At the SevenNet-l3i5 (machine-learned potential) level, FeCo2Pd2Pt [Cm] (remark: doubtful: the cell and its end members may not have kept one structure) shows a mixing energy relative to FeCo2Pd3 and FeCo2Pt3 in the P3m1 structure of -19.93 meV/atom.
According to optPBE-vdW, the (100) face of FeLuO3 orthoferrite (d_slab = 11.0 Å) has a total magnetic moment per atom of 0.73 Bohr magnetons per atom.
According to LDA, a neutral F interstitial in K3NaMo2O8 [P-3m1] (42-atom cell) has a M_tot per cell of 1 Bohr magnetons and a largest single-site spin moment (m_max) of 0.664 Bohr magnetons.
At the HSE06 level, a neutral oxygen vacancy (V_{O}) (2-fold site) in KLaO6Ti2 [C2/m, #12] (supercell of 30 atoms) shows an average outward movement of the atoms coordinating the defect site of 0.263 Å and a largest host-atom relaxation distance of 0.510 Å.
According to LDA, N substituting for O (site 1 of 3) in γ-Ti3O5 [C2/c] (1 in 20) (remark: doubtful: it includes the strain energy of another functional's geometry) has a substitution energy E_sub of 2.24 eV.
According to LDA, N substituting for O in LaYSbO2 [I4mm] (1 in 10) (remark: doubtful: it includes the strain energy of another functional's geometry) has a substitution energy E_sub of 4.52 eV.
According to HSE06, an aluminum dopant on a silicon site (Al_{Si}) in Co3Si2 [P-3m1, #164] (sublattice concentration 1/12) has an average DOS within approximately ±0.4 eV of the Fermi level of 0.253 states/eV per atom.
According to HSE06+D3(BJ), Zr substituting for In in Bi2Te3-type In2Te3 [R-3m] (1 in 14) has a substitution energy E_sub of -1.66 eV.
At the r2SCAN level, Cd4HgS2Se3 [Cm, #8] shows an a-axis lattice constant of 22.22 Å, a b-axis length of 4.279 Å, a c of 6.038 Å, a ρ of 5.720 g cm⁻³, an average nearest-neighbor distance of 2.583 Å and a β (conventional cell) of 105.8 degrees.
According to PET-OMAD-S (machine-learned potential), Mg2Zn2Al [P4/mbm] has a bulk modulus K of 57 GPa.
According to PBEsol+DMFT, the (11-20) face of AlCoCu6 [R-3m, #166] (d_slab = 4.0 Å) has a largest long-lived d-shell local moment in the paramagnetic state of 1.328 Bohr magnetons, a max. d-shell μ_inst of 1.718 Bohr magnetons and a quasiparticle mass enhancement factor m*/m_b of 3.167.
At the PBEsol level, a molybdenum dopant on a niobium site (Mo_{Nb}) in A15 InNb3 (sublattice concentration 1/24) shows a substitution energy E_sub of 0.18 eV.
According to HSE06, a film, in (001) orientation, of BaRuY3 (approximately 13 Å thick, indexed in the ordered unit cell, with Ca on the outermost Ba sites) (remark: doubtful) has an E_vac − E_F of 2.95 eV.
At the HSE06 level, a sheet of Ge4SeSTe2 (remark: doubtful: it includes the strain energy of another functional's geometry) shows an alloy formation energy referenced to the corresponding Ge2SeTe and Ge2STe sheets of -0.069 meV/atom.
According to SevenNet-l3i5 (machine-learned potential), Al3NbTi2 [P-3m1, #164] has a ΔH_f of -0.29 eV atom⁻¹.
At the r2SCAN-L level, the (100) face of InPS2Se2 [C2, #5] (d_slab = 14.7 Å) (remark: doubtful: it includes the strain energy of another functional's geometry) shows a γ_surf of 0.34 J m⁻².
At the r2SCAN+D3(BJ) level, an arsenic dopant on a sulfur site (As_{S}) (next to 1 Mg and 3 Zn) in MgS2SeZn2 [Cm, #8] (sublattice concentration 1/12) shows a M_tot per cell of 1 Bohr magnetons and a largest single-site spin moment (m_max) of 0.325 Bohr magnetons.
According to LDA, a tellurium dopant on an antimony site (Te_{Sb}) in Al3GaSb4 [I-42m, #121] (sublattice concentration 1/20) (remark: doubtful: it includes the strain energy of another functional's geometry) has a substitution energy E_sub of 0.26 eV.
At the HSE06 level, the (010) face of HfNb2Sn [P21/m, #11] (d_slab = 7.2 Å) shows an average DOS within approximately ±0.2 eV of the Fermi level of 0.853 states/eV per atom.
At the vdW-DF2 level, CoLaSrY2 [P2/m, #10] shows an average DOS within approximately ±0.4 eV of the Fermi level of 1.248 states/eV per atom.
According to r2SCAN, Co2FeAl [I4/mmm] has a bulk modulus K of 203 GPa.
At the SevenNet-0 (machine-learned potential) level, a cobalt dopant on a manganese site (Co_{Mn}) in AlAu5Mn [P4/mmm, #123] (sublattice concentration 1/4) shows a substitution energy E_sub of 1.36 eV.
At the r2SCAN level, P2RhRuSr [I-4m2, #119] shows an average DOS within approximately ±0.4 eV of the Fermi level of 0.316 states/eV per atom.
According to PET-OMat-S (machine-learned potential), Y6Ni2Li3CuAl6 [P-6] has a bulk modulus K of 59 GPa.